Computed values

| Crystal | Symmetry | Case | Method | Remark | Result |
|---|---|---|---|---|---|
| diamond cubic Si | Fd-3m | Au on Si's site next to interstitial O, net spin 1 μB at charge 0 and 0 μB at charge -1 | HSE06 | such values missed their lab check | full width at half maximum of the emission band at 0 K for electron capture at charge 0 0.11 eV; emission FWHM at 0 K for hole capture in charge state -1 0.12 eV |
| ordered Hf0.5Zr0.5O2 | Pc | F at the O position, O site, CN = 1 Hf + 2 Zr, ⟨d⟩ = 2.11 Å, M = 1 μB (q = 0) and 0 μB (q = -1) | r²SCAN | one charge would lose its carrier to a band; the host also self-traps holes; such values missed their lab check | emission FWHM at 0 K for hole capture in charge state -1 0.47 eV |
| aluminium nitride | - | Si at the Al position paired with an Al vacancy, total magnetic moment 3 μB for q = +1 and 2 μB for q = 0 | HSE06 | the spin is unsure; such values missed their lab check | full width at half maximum of the emission band at 0 K for electron capture at charge +1 0.43 eV; emission FWHM at 0 K for hole capture in charge state 0 0.51 eV |